{"compound": "gaseous diisopropyltellurium (Te(iPr)2)", "system": "Te atom (bonded to 2 C), isolated molecule", "method": "HSE06 ΔSCF on r²SCAN+rVV10 geometries", "remark": "its lab check passed, but lacked some of these elements; its calibration, in a metal, may not carry over", "binding energy E_b of the tellurium 3d5/2 level with respect to the vacuum level on a scale anchored to one measured peak [eV]": 578.98}
{"compound": "gaseous bis(trimethylsilyl)tellurium (Te(SiMe3)2)", "system": "Te atom (bonded to 2 Si), molecule in vacuo", "method": "PBEsol ΔSCF on r²SCAN+rVV10 geometries", "remark": "its lab check passed, but lacked some of these elements; its calibration, in a metal, may not carry over", "binding energy E_b of the tellurium 3d5/2 level with respect to the vacuum level on a scale anchored to one measured peak [eV]": 578.29}